DFT results

triclinic Mg₃O₂(TeO₃) (space group P1̄) was studied in r²SCAN+rVV10, where its energy of formation equals -2.33 eV per atom.